Simulation summary

When Ag4Cu2La3 [C2/m] is calculated with r2SCAN meta-GGA, the number of 4d electrons per silver atom in filled states is 9.8 and the occupied Ag 4d band center relative to the Fermi level is -5.26 eV.

When indium sulfide bromide [P3m1] is calculated with r2SCAN+rVV10, the in-plane electron effective mass m*ab is 0.38 m₀ and the electron effective mass along c is 0.72 m₀.